We ran r²SCAN on RuPt₉Pd₂ (space group P4/mmm) and found that its lattice parameter a is 3.911 angstrom and its c-axis lattice parameter is 11.80 angstrom.